First-principles data

We ran PBE0-D3(BJ)//ωB97X-D3(BJ) on the gas-phase dissociative ionization e⁻ + Ga(NH2)(NHtBu)2 → Ga(NHtBu)2 + NH2⁺ + 2 e⁻ (remark: not checked against measurements) and found that its thermodynamic threshold (T = 0 K) is 14.71 eV.
When La on Zr's site next to Nb on Zr's site in monoclinic ZrO2 in P21/c (charge 0) is calculated with DFT-r2SCAN (remark: such values missed their lab check), the O 1s XPS binding energy shift from the pristine host (initial-state approximation, one atom 3.0 Å away from the defect center) is 0.18 eV, the O 1s XPS binding energy shift from the pristine host (initial-state approximation, one atom 3.1 Å away from the defect center) is -0.13 eV, the O 1s XPS binding energy shift from the pristine host (initial-state approximation, one atom 3.4 Å away from the defect center) is -0.27 eV, the O 1s XPS binding energy shift from the pristine host (initial-state approximation, one atom 3.8 Å away from the defect center) is 0.19 eV, the O 1s XPS binding energy shift from the pristine host (initial-state approximation, one atom 3.9 Å away from the defect center) is -0.18 eV and the O 1s XPS binding energy shift from the pristine host (initial-state approximation, one atom 4.0 Å away from the defect center) is 0.34 eV.
When an O atom (neighbours Zn at 1.90 Å (which has 5 O), Zn at 1.99 Å (5 O), In at 2.12 Å (6 O), In at 2.27 Å (5 O)) in amorphous In-Zn mixed oxide with a molar In-to-Zn ratio of 1:2 (pristine, quenched model 7, 1 eV broadening, energies calibrated against the measured ZnO peak) is calculated with LAK with a full core hole on r²SCAN geometries (remark: not checked against measurements; a learned potential made the glass), the O K-edge absorption intensity at the top of peak 1 of 4 (as a cross section) is 0.91 Mb, the oxygen K-edge photoabsorption cross section at peak 2 of 4 is 0.88 Mb, the O K-edge NEXAFS cross section at the 3rd of 4 maxima is 0.49 Mb and the photoabsorption cross-section σ at O K-edge peak 4 of 4 is 0.46 Mb.
We ran ωB97X-D3(BJ) on the gas-phase protolysis Ir(acac)3 + CH3OH → Ir(CH3O)(acac)2 + Hacac (Hacac: acetylacetone (enol), acac: acetylacetonate) and found that its distance between the newly bonded Ir and O atoms in the first product is 1.88 angstrom, its Ir-O Mayer BO (bond formed, product 1) is 1.07, its Hirshfeld stockholder charge on the first product's iridium atom is 0.35 e, its H-O bond length in the second product (bond formed by the reaction) is 1.01 angstrom and its MBO(H–O) for the new bond in the second product is 0.86.
When the ligand transfer F* + SiCl4 → Cl* + SiFCl3, which hands Cl to a top In atom (originally bonded to 6 F; already with 1 Cl in place of as many F) on InF3 surface with (01-12) orientation (1.17 nm² supercell) is calculated with HSE06-D3(BJ)//r²SCAN+rVV10 (remark: not checked against measurements), the initial-state adsorption energy E_ads (negative values indicate binding) is -0.50 eV and the reaction energy from the separated reactants to the separated products, in the surface's lowest form found is -0.52 eV.
When a hexagonal wurtzite Al0.75Y0.25N(0001) slab between the Zr-terminated (111) surfaces of two ZrN electrodes shorted together (thickness = 8 cation planes, lower-concentration cation in ordered zigzag chains, misfit strain applied to the rock-salt ZrN electrodes, abrupt interfaces and a single domain assumed) is calculated with LDA on r²SCAN+rVV10 geometries (remark: not checked against measurements; carriers spilled into the film in r2SCAN+rVV10, so barriers and fields reflect a pinned band edge, not the interface), the internal electric field along the film normal (positive along the polarization) is 8.6 MV/cm.
We ran DD-PBE0 on interstitial H in non-crystalline In-Ge oxide of metal ratio In:Ge = 5:1 (155-atom supercell, sample 2) (remark: a learned potential made the glass; the activation energy is too high, to judge by measurements on In-Ga-Zn oxides; corrected for the glass's own relaxation) and found that its minimax barrier for long-range diffusion starting at the lowest-energy site, charge state +1 is 1.45 eV.
When a surface Ta atom (bonded to 3 N, and to 2 O and C of the adsorbate; 0.1 Å above the adsorbate-free surface's top heavy atom) beside reacted HCOOH (split into CH2O (on Ta) and O (on Ta)) on bare θ-TaN(0001), ending in Ta (adsorbed at an areal density of 1.12/nm²) is calculated with r²SCAN ΔSCF on r²SCAN+rVV10 geometries (remark: its lab check passed, but had no case like this; the surface is metastable, as it has a lower form; other products may be lower), the Ta 4f7/2 binding energy shift relative to the substrate peak is -0.23 eV, the initial-state Ta 4f7/2 chemical shift referenced to the substrate signal is 0.07 eV and the final-state contribution to the Ta 4f7/2 core-level shift relative to the substrate peak is -0.30 eV.
When a Zn atom (bonded to 4 O; to 5 O without the defect; 3.71 Å from the defect) at an O vacancy with one H 3.7 Å away (charge +1; as H on metal; the missing O was bonded to 3 In and 2 Zn; the metals nearest to the vacant site are Zn at 2.2 Å, In at 2.2 Å, In at 2.3 Å, In at 2.5 Å and Zn at 2.5 Å) in amorphous InGaZnO_x (In/Ga/Zn molar ratio 2/1/3) is calculated with DFT-r2SCAN (remark: not checked against measurements; a learned potential made the glass; without the cell's charged background, about 0.2 eV higher per unit of positive charge; with the core hole its sign may differ), the initial-state zinc 1s core-electron binding energy minus its mean value in the film without defects is -0.43 eV and the Zn 1s binding energy shift in the initial-state approximation, relative to the same atom without the defect is 0.07 eV.
When an O atom (neighbours Ga at 1.96 Å (which has 5 O), In at 2.11 Å (6 O), In at 2.19 Å (6 O), In at 2.27 Å (5 O); 2.09 Å from the defect) at an O vacancy (charge 0; the missing O was bonded to 2 In and 2 Ga; nearest metals Ga at 1.3 Å, In at 1.9 Å, In at 2.2 Å, Ga at 2.6 Å and Ga at 3.6 Å) in amorphous In-Ga oxide (In:Ga = 1:1) is calculated with LAK with a full core hole on r²SCAN geometries (remark: such values missed their lab check; a learned potential made the glass), the O K-edge XAS onset shift vs. the same atom in the defect-free structure is -0.34 eV and the centre-of-gravity shift of the O K-edge absorption spectrum with respect to the same atom in the defect-free cell is -0.08 eV.
We ran HSE06 on r²SCAN geometries on a Zn atom (with a share of the trapped electrons; neighbours O at 1.99, 2.00 and 2.19 Å; nearest metal Ga at 2.44 Å; 1.75 Å from the defect) at an O vacancy (charge 0; the missing O was bonded to 1 Ga and 3 Zn; nearest metals Ga at 1.6 Å, Zn at 1.7 Å, Zn at 2.6 Å, Zn at 2.8 Å and Ga at 3.2 Å) in amorphous Ga-Zn oxide (Ga:Zn = 1:5) (remark: such values missed their lab check; a learned potential made the glass) and found that its electric quadrupole interaction constant C_Q(⁶⁷Zn) is 26.5 MHz and its asymmetry parameter of the nuclear quadrupole interaction is 0.86.
When the etch step (*N)(*O)2Si(OH) + H2O(g) → (*O)2Si(OH)2 + *NH (H2O breaking the Si-N back bond, with a neighbouring group of the surface as the proton's relay) on amorphous Si2N2O with 1.7 NH2, 3.4 OH and 3.4 NH per nm² (at the Si that starts bonded to O at 1.62, O at 1.63, O at 1.63 and N at 1.71 Å, whose 1.71 Å bond breaks, 1.18 nm² cell) is calculated with r²SCAN+rVV10 (remark: one patch of a glass that a learned potential made; one site of one small amorphous model; the surface is metastable, as it has a lower form), the ΔE_ZPE, adsorbed reactant to TS is -0.05 eV, the ZPE correction to the transition-state energy relative to the separated reactants is 0.09 eV and the ΔZPE for reactant adsorption is 0.14 eV.
When a parallel bilayer of CdI2-type ZnBr2 on GaSe midway between AbbA BcA and AbbA CaB stacking (anion positions in capital letters, lowest plane first, strained to remove the lattice mismatch) is calculated with rev-vdW-DF2 (remark: not checked against measurements), the change in electrostatic potential from the bottom vacuum to the top vacuum is 66.4 mV.
We ran RPBE on rescaled r²SCAN geometries on a free-standing [0001] nanowire (d = 0.82 nm) of VSi2 in P6222 (V9Si18 per period, 27 atoms in total) (remark: not checked against measurements) and found that its per-atom excess energy E_exc vs. bulk (0 K) is 0.760 eV/atom and its excess energy per unit nominal surface area at 0 K is 1.96 J m⁻².
We ran LAK on r²SCAN geometries on an O atom (bonded to 3 Ga; 2.67 Å from the defect) at interstitial H (charge -1; as H on metal; nearest metals Ga at 1.6 Å, Ga at 1.8 Å, Ga at 2.8 Å, Ga at 2.9 Å and Ga at 3.0 Å) in Ga2O3 (amorphous) (remark: such values missed their lab check; a learned potential made the glass; usually not the lowest form at this charge) and found that its ¹⁷O quadrupole coupling C_Q (eQV_zz/h) is 3.22 MHz.
We ran RPBE on rescaled r²SCAN geometries on S at a vacancy trap on the C sublattice of WC in P-6m2 (6 W and 8 C around the S atom, energy to form the vacancy counted, S2 gas as the S source, removed C placed in a pure C reservoir) (remark: not checked against measurements) and found that its energy of solution ΔE_sol (ZPE not included) is 0.62 eV and its E_sol incl. r2SCAN ZPE is 0.69 eV.
We ran RPBE on rescaled r²SCAN geometries on Cl at a vacancy trap on the Zr sublattice of ZrSi2 in Cmcm (Cl at Zr vacancy, 3 Zr and 7 Si neighbours, host Si displaced off lattice sites, vacancy formation included, Cl2 gas and elemental Zr references) (remark: not checked against measurements) and found that its energy of solution ΔE_sol (ZPE not included) is 5.26 eV and its E_sol incl. r2SCAN ZPE is 5.28 eV.
When a Zn atom (bonded to 4 O; 2.04 Å from the defect) at an O vacancy holding two H (charge +2; as one H on metal and a hydroxyl; the missing O was bonded to 4 Zn; nearest metals Zn at 1.9 Å, Zn at 1.9 Å, Zn at 2.0 Å, Zn at 2.0 Å and Ga at 3.6 Å) in amorphous In-Ga-Zn oxide (In:Ga:Zn = 5:1:6) is calculated with HSE06 on r²SCAN geometries (remark: such values missed their lab check; a learned potential made the glass), the electric quadrupole interaction constant C_Q(⁶⁷Zn) is 37.4 MHz.
When the band of the rock of CH3 bonded to Si (the highest in wavenumber of 3 such; 3 modes per cell) at the reacting site after the step N-H* + SiMe3(NMe2) → N-SiMe3* + HNMe2 on β-Si3N4(10-10) with 4.5 NH2/nm² and 4.5 NH/nm² (1.3 nm² surface cell) is calculated with HSE06-D3(BJ) (remark: not checked against measurements; the product may have lower forms), the integrated IR absorption intensity per cell, polarised along the surface normal is 55 km/mol.
When the reaction Cd* + NH3(g) → Cd(NH3)* at a top Cd atom (originally bonded to 7 F) on CdF2 surface with (111) orientation (1.50 nm² supercell) is calculated with ωB97M-V//r²SCAN+rVV10 (remark: not checked against measurements), the ΔE of ligand uptake is -1.02 eV.
When the reaction P-O + H2S → P-SH + H-O of one molecule with one P-O bond in amorphous Si28B6P4O75 (BPSG, 3 B : 2 P : 14 Si) (one representative bond, r = 1.56 Å, attacked atom P (neighbors O ×4), leaving atom O (neighbors P ×1, Si ×1, bond angle 134°)) is calculated with r²SCAN+rVV10 (remark: the glass is a bond-switching model; other bonds change too; the highest of 2 saddles; rough, as the saddle's unstable mode wasn't resolved; a higher saddle may lie on the way), the zero-point correction to ETS, with the free gas and the empty glass as reference is 0.13 eV.
We ran DFT (LDA) on anatase TiO2 co-doped with 1 Y and 1 Sb on Ti sites per 16 formula units (most stable arrangement identified, C2 cell fully relaxed at 0 GPa, ideal anatase axis convention with a ≤ b) (remark: the same calculation in PBEsol on the r2SCAN+rVV10 structure missed its lab check) and found that its clamped-ion permittivity ε∞,a is 6.38, its ε∞ along b is 6.38 and its optical permittivity ε∞ along c is 5.81.
When a Zn atom (bonded to 5 O; to 4 O without the defect; 2.70 Å from the defect) at interstitial H (charge -1; as H on metal; nearest metals Zn at 1.6 Å, In at 2.0 Å, Zn at 2.7 Å, Zn at 2.8 Å and Zn at 3.1 Å) in amorphous InGaZnO_x (In/Ga/Zn molar ratio 4/2/3) is calculated with HSE06 on r²SCAN geometries (remark: such values missed their lab check; a learned potential made the glass; usually not the lowest form at this charge; includes a lasting rearrangement of the glass), the electric quadrupole interaction constant C_Q(⁶⁷Zn) is 20.0 MHz.
When a Si dangling bond (backed by two O and one Si) with added CH3 near the interface of SiO2 on Si(110) (1.4 Å from interface 1 on the amorphous SiO2 side) is calculated with DFT-HSE06 (remark: one site in one model; the site was built around H, so may be tight; a lower structure may be missing; not checked against measurements), the passivation reaction energy (negative if exothermic) exchanging atoms with graphite and H2 molecules (Fermi level at mid-gap of Si) is -2.02 eV and the passivation energy with CH4, releasing 1/2 H2 (negative if exothermic, Fermi level at Si midgap) is -0.65 eV.
We ran ωB97M-V/SMD//B3LYP-D4 on the first transition state in the aqueous cleavage of the Y-O bond of Y(OH)2(H2O)-OSi(OH)3 (a cluster model of a silicate of Y) by H3PO4 (3 further explicit waters, etchant at 1 mol/L, a path on which the metal first binds the new group; at this point: Y-O forms) and found that its Wiberg index of the scissile Y–O bond to the leaving group is 0.53 and its Wiberg index of the developing Y···O bond is 0.12.
When the gas-phase dissociative electron attachment e⁻ + SbMe2(NEt2) → SbMe2⁻ + NEt2 is calculated with r²SCAN-D4//ωB97X-D3(BJ) (remark: not checked against measurements), the thermodynamic threshold (T = 0 K) is 1.16 eV.
When gaseous PhCOOH (name: benzoic acid) is calculated with binary-encounter-Bethe (BEB) theory on G0W0 levels//ωB97X-D3(BJ) (remark: not checked against measurements), the total electron ionization cross section at 10 eV is 0.108 Å², the total electron ionization cross section at 12 eV is 0.788 Å², the total electron ionization cross section at 15 eV is 2.45 Å², the total electron ionization cross section at 20 eV is 6.14 Å², the total electron ionization cross section at 30 eV is 12.0 Å² and the total electron ionization cross section at 50 eV is 17.1 Å².
We ran DFT-r2SCAN on an O atom (bonded to 2 Ga and 1 Zn; to 1 In, 2 Ga and 1 Zn without the defect; 3.96 Å from the defect) at an O vacancy (charge +2; the missing O was bonded to 1 In and 3 Zn; nearest metals Zn at 2.0 Å, Zn at 2.5 Å, In at 2.5 Å, Zn at 2.9 Å and Zn at 3.2 Å) in InGaZnO4 in a low-density amorphous state at 4.75 g/cm³ (remark: such values missed their lab check; a learned potential made the glass) and found that its ¹⁷O quadrupole coupling C_Q (eQV_zz/h) is 2.44 MHz and its asymmetry parameter of the nuclear quadrupole interaction is 0.77.
We ran r²SCAN+rVV10//rev-vdW-DF2 on Cl elimination from adsorbed Si2Cl6 to adsorbed SiCl2SiCl3 on Si-terminated IrSi(011) (lattice axes b < a < c) carrying 10.2 P/nm² (supercell area of 1.57 nm²) (remark: the same calculation in rev-vdW-DF2 missed its lab check on clean surfaces' barriers; the saddle has no imaginary mode on a rigid slab; DFT didn't follow the whole path; it binds differently on the clean surface) and found that its coverage-induced shift of the transition-state energy from its clean-surface value, both relative to the gas phase is 0.04 eV.
When an O atom (bonded to 2 Si at 1.63 Å with an angle of 131°; 4.9 Å from the defect's centre; 5.5 Å into the amorphous SiO2 from the other interface) at an O vacancy (charge 0; 3.0 Å into the amorphous SiO2 from the interface) in a stack of a-SiO2/a-InGaZnO4 stack is calculated with r²SCAN ΔSCF on HSE06 geometries (remark: atoms' shifts narrowly missed their lab check; one small model of the interface), the O 1s core-level shift relative to the same atom in the defect-free structure is -0.04 eV.
When a defect pair of a C interstitial and an Al monovacancy in Al3Y in P63/mmc is calculated with DFT-r2SCAN (remark: not checked against measurements; probably only metastable against splitting into two defects), the defect formation energy relative to the lowest-energy C site at the Al-rich limit where a native defect becomes spontaneous is 2.25 eV, the defect formation energy relative to the lowest-energy C site at the Y-rich limit where a native defect becomes spontaneous is 1.07 eV and the formation energy relative to the most stable C site, at the midpoint of the chemical potential range is 1.66 eV.
When a shorted MIM capacitor with a wurtzite ZnO(0001) dielectric and W(110) electrodes (8 cation planes (monodomain), bcc tungsten electrodes strained to the film) is calculated with r²SCAN+rVV10 (remark: not checked against measurements; an interface reacted; sensitive to the k-mesh; a band edge is near the Fermi level in r2SCAN+rVV10, so carriers may spill into the film), the electric displacement at the centre of the film is 86.3 μC/cm2.